r²SCAN predicts that MoCoPt₂ intermetallic (I4/mmm) has a D_calc of 15.86 g cm⁻³, an energy relative to competing phases of 104 meV atom⁻¹, a cohesive energy of 5.62 eV per atom and a N(E_F) of 0.71 per eV per atom.
r²SCAN predicts that Cu₃TaO₄ (copper tantalum oxide) (P6̄2m) has an E_form of -1.3 eV per atom.